Calculated properties

amorphous oxide with a metal composition of In:Ga:Zn = 3:1:1, In atom (bonded to 5 O; 3.98 Å from the defect) at an O vacancy holding one H (charge -1; as H on metal; the missing O was bonded to 2 In and 1 Zn; nearest metals Ga at 1.1 Å, Zn at 1.8 Å, Zn at 2.0 Å, In at 3.3 Å and Zn at 3.4 Å)
functional: r²SCAN
remark: such values missed their lab check, which had only other elements; a learned potential made the glass; it may ionize in a larger cell; metals trap two of the electrons, and in HSE06 such forms are almost never as stable as charge +1; the sign means little, as η is near 1
¹¹⁵In quadrupole coupling C_Q (eQV_zz/h): -218 MHz
asymmetry parameter η of the electric field gradient tensor: 0.92